Simulation summary

We ran PBEsol on Ga substituting for Al in Nb2CuAl (Pmmm) (under -0.5% of biaxial strain in the (001) plane ({100} on the underlying tetragonal axes), 12.5% Ga) and found that its electronic density of states near the Fermi level (within about 0.4 eV) is 0.649 states/eV per atom. When In substituting for Tl in Tl (P63/mmc) (under -1% of biaxial strain in the (0001) plane, 1 in 36) is calculated with PBE, the electronic density of states near the Fermi level (within about 0.4 eV) is 0.471 states/eV per atom. When BeGa2Ti3 (P-3m1) is calculated with revPBE, the electronic density of states near the Fermi level (within about 0.4 eV) is 0.912 states/eV per atom. We ran PBE on neutral interstitial N (N_i) in dhcp Al (48 atoms per supercell) and found that its electronic density of states near the Fermi level (within about 0.4 eV) is 0.387 states/eV per atom. When AlVN2H (P-6m2) (with +2% equibiaxial strain parallel to (0001) in the ordered crystal's frame) is calculated with PBEsol, the electronic density of states near the Fermi level (within about 0.4 eV) is 0.276 states/eV per atom, the spin polarization near the Fermi level is -11.59 % and the largest atomic spin magnetic moment is 0.732 μ_B. When Sr2Li2AlSn (P6_3mc) is calculated with LAK, the electronic density of states near the Fermi level (within about 0.4 eV) is 0.379 states/eV per atom. When the (010) surface of RhSi (P21/c) (4.6 Å film) is calculated with PBE, the electronic density of states near the Fermi level (within about 0.4 eV) is 0.396 states/eV per atom. When MnVO3 (R3c) is calculated with LDA, the electronic density of states near the Fermi level (within about 0.4 eV) is 0.661 states/eV per atom, the spin polarization near the Fermi level is 64.23 % and the largest atomic spin magnetic moment is 4.296 μ_B. When a neutral Al-on-Ni antisite defect (AlNi) in CoNiAl2 (Pmma) (32 atoms per supercell) is calculated with r2SCAN, the electronic density of states near the Fermi level (within about 0.4 eV) is 0.454 states/eV per atom. When Ga substituting for Si in Cr3Si (Pm-3n) (25% Ga) is calculated with PBE, the electronic density of states near the Fermi level (within about 0.4 eV) is 0.704 states/eV per atom. We ran LDA on a neutral Ni vacancy in Ni3RuSi8 (Pm-3m) (24-atom cell) and found that its electronic density of states near the Fermi level (within about 0.4 eV) is 0.265 states/eV per atom. We ran PBEsol on Al substituting for Si (site 3 of 3) in TaSiC2 (P3m1) (11.1% Al) and found that its electronic density of states near the Fermi level (within about 0.4 eV) is 0.290 states/eV per atom.